Simulation summary

With PET-OMat-S (machine-learned potential), we obtain for ZnHg$_3$Se$_2$Te$_2$ in Pmm2, #25 a lowest optical phonon at the zone centre (negative if imaginary) of 20.25 cm⁻¹, a mean lattice thermal conductivity at 300 K of 0.660 W/(m K) and a mean lattice thermal conductivity at 300 K with a single isotope of each element of 0.661 W/(m K).
With HISS, we obtain for Ba2CaLaSb2 in P-4m2 (on the lattice of Ba2CaScSb2) a lowest optical phonon at the zone centre (negative if imaginary) of -87.53 cm⁻¹.
Calculations on GaGe$_2$SbSe$_5$ in P3m1, #156 (using the ScGe$_2$SbSe$_5$ cell parameters) with optB88-vdW yield a density of states within about 0.2 eV of the Fermi level of 0.333 states/eV per atom.
With PBEsol, we obtain for HfAuCuAl in F-43m a bulk modulus of 153 GPa.